When rhombohedral ordered Mg₀.₆Zn₀.₄S₀.₆Se₀.₄ (R3m, No. 160) is calculated with r²SCAN, the computed Eg (direct) is 2.631 eV.
We ran B3LYP+SOC on HgMg3Se3Te (P3m1) (-1.2% biaxial strain in the (11-20) plane) and found that its computed Eg (direct) is 1.255 eV, its ΔE vs. the undeformed cell is 1.808 meV atom⁻¹ and its half-trace of the in-plane stress tensor (compression negative) is -0.804 GPa.
We ran HISS on In3GaSe3S (Cm) (+1% uniaxial strain along [001]) and found that its computed Eg (direct) is 1.636 eV.
When orthorhombic ordered Ga₀.₅Al₀.₅BN₂ (Amm2, No. 38) (+1.6% biaxial strain in the (001) plane, other dimensions held) is calculated with PBEsol+D3(BJ), the computed Eg (direct) is 3.026 eV.
We ran mTASK on Cd3HgZn2Te6 (Cm) and found that its computed Eg (direct) is 1.505 eV.
When triclinic Mg₄HfGe₃O₁₂ (P-1, No. 2) is calculated with GW (G0W0 from HSE06), the computed Eg (direct) is 6.159 eV.
When monoclinic NaSr₂AcTe₂Se₂ (P2/m, No. 10) (+3% uniaxial strain along [010]) is calculated with HSE06, the computed Eg (direct) is 2.043 eV.
When trigonal AgSnGaF₆ (P312, No. 149) (-2% biaxial strain in the (11-20) plane) is calculated with HSE06, the computed Eg (direct) is 4.493 eV.